tetragonal Mg2Ag6Zn (P4_2/mnm) by DFT (r2SCAN) => volume 17.0 Å3/atom
orthorhombic Ni3Zn (Pmmn) by DFT (r2SCAN) => Ni-3d N(EF) per eV per Ni atom 1.09, Zn-3d N(EF) per eV per Zn atom 0.016
KInPu2Cl8 (P2/m) by r2SCAN+U => shortest Pu–Cl bond length 2.67 Å, shortest K–Cl bond length 3.06 Å, shortest In–Cl bond length 3.08 Å
cubic RhPdCuSn (F-43m) by DFT (r2SCAN) => electron occupation of the 4d subshell per rhodium atom 8.6, centre of gravity of the occupied Rh 4d states with respect to the Fermi energy -2.57 eV, electron occupation of the 4d subshell per palladium atom 9.4, centre of gravity of the occupied Pd 4d states with respect to the Fermi energy -3.68 eV, electron occupation of the 3d subshell per copper atom 9.8, centre of gravity of the occupied Cu 3d states with respect to the Fermi energy -2.61 eV
monoclinic CaLa5Te6 (C2/m) by r2SCAN+rVV10 => elastic shear modulus 26.0 GPa, Young's modulus of elasticity 67.7 GPa, Poisson's ratio 0.30, ρ 6.21 g cm⁻³, bulk modulus B 56.9 GPa, universal anisotropy index A^U 4.2
tetragonal Hf5FeRu4 (P4/mmm) by DFT (r2SCAN) => absolute value of the spin moment μS at the Fe site (SOC included) 1.21 μB
CeSbN (P4/nmm) by DFT (r2SCAN) => unscreened free-carrier plasma energy ħω_p 2.90 eV, lowest bare plasma energy over all polarisations 0.26 eV, lowest bulk plasmon energy 14.87 eV, solar absorptance αs (opaque) 47 %, visible light transmission (VLT) through a 10 nm film 26 %, hyperbolic window width 0.00 eV
SrBiO3 (R-3c) by DFT (r2SCAN) => N(EF) 0.18 per eV per atom
tetragonal ZrTi4Cu (P4/mmm) by DFT (r2SCAN) => volume-specific absorption cross-section σ_abs/V of a small sphere in H₂O (400–700 nm) 16 μm²/μm³, volume-specific absorption cross-section σ_abs/V of a small sphere in H₂O (700–1350 nm) 3.8 μm²/μm³
tetragonal Cu2Au4Ga (I4/mmm) by DFT (r2SCAN) => unscreened free-carrier plasma energy ħω_p 6.65 eV, lowest bare plasma energy over all polarisations 6.31 eV, Q_LSP (−ε′/ε″) at 633 nm 1.0, solar absorptance αs (opaque) 27 %, visible light transmission (VLT) through a 10 nm film 35 %, hyperbolic window width 0.00 eV
orthorhombic Sc2ZnAl3 (Fmmm) by DFT (r2SCAN) => CIE 1976 lightness 75, colour parameter a* 2, CIELAB b* 5, colour coordinate C* (CIELAB) 6
YCuAuGe2 (I-4m2) by DFT (r2SCAN) => plasma frequency 4.57 eV, RMS Fermi velocity 8.58 ×10⁵ m/s, resistivity–mean free path product (ρλ) 20.8 ×10⁻¹⁶ Ω m², minimum unscreened plasma frequency 4.10 eV, ωp,max 4.79 eV, resistivity × MFP along the best axis 20.1 ×10⁻¹⁶ Ω m²